DFT results

Q: What does TASK give for C16H11BrO (P21/c) (at a pressure of 2 GPa)?
A: The hole conductivity effective mass (directional harmonic mean) is 3.240 m_0.

Q: What does rVV10 give for C5H8NO3PS (P21/c) (at a pressure of 4.5 GPa) (remark: doubtful: two programs disagree under rVV10)?
A: The hole conductivity effective mass (directional harmonic mean) is 3.463 m_0.

Q: What does HLE17 give for Mg5ZnSe3Te3 (P3m1)?
A: The hole conductivity effective mass (directional harmonic mean) is 0.576 m_0.

Task: estimate the DFT (PBEsol) result for Rb2ZnH4 (I4/mmm) (remark: doubtful).
Answer: hole conductivity effective mass (directional harmonic mean) 0.501 m_0

Task: estimate the DFT-LDA result for BeTe (beryllium telluride) (F-43m).
Answer: hole conductivity effective mass (directional harmonic mean) 0.271 m_0

Q: What does vdW-DF-cx give for MgZn2Cl6 (C2/m) (-2.25% biaxial strain in the (001) plane)?
A: The hole conductivity effective mass (directional harmonic mean) is 1.060 m_0.

Task: estimate the PBEsol+D3(BJ)-ATM result for Kr (krypton) (Im-3m) (remark: doubtful).
Answer: hole conductivity effective mass (directional harmonic mean) 2.087 m_0

Q: What does DFT (PBEsol) give for MgCdZnSe3 (P63mc) (at a pressure of 6 GPa)?
A: The hole conductivity effective mass (directional harmonic mean) is 0.348 m_0, the Hill shear modulus is 12.12 GPa, the E_VRH is 34.59 GPa, the C11 is 94.84 GPa and the C12 is 72.91 GPa.

Task: estimate the PBEsol+D3(BJ)-ATM result for CaOF (C2/m) (+3.6% biaxial (001) strain at constant perpendicular cell length) (remark: doubtful).
Answer: hole conductivity effective mass (directional harmonic mean) 7.015 m_0

Task: estimate the MS1 result for MgCdSn2O6 (R3).
Answer: hole conductivity effective mass (directional harmonic mean) 2.194 m_0

Task: estimate the SG4 result for Ba4O2TeSe (Amm2) (remark: doubtful).
Answer: hole conductivity effective mass (directional harmonic mean) 0.523 m_0

Q: What does r2SCAN meta-GGA give for Ag2UO4 (Cmmm) (remark: doubtful)?
A: The hole conductivity effective mass (directional harmonic mean) is 1.529 m_0.